First-principles data

With r²SCAN, we obtain for the Y-Ni-Sn compound YNiSn3 [Pbcm, no. 57] a V/N of 23 Å³ per atom. With r²SCAN, we obtain for ScFeBC [P4/nmm, no. 129] a resistivity–mean free path product along the worst axis of 20.3 ×10⁻¹⁶ Ω m² and a spin polarization of the current of -11 %.